With r2SCAN meta-GGA, we obtain for the zirconium nickel arsenide Zr₂Ni₃As₃ (Pnma) a magnetization M of 0.00 μB/atom.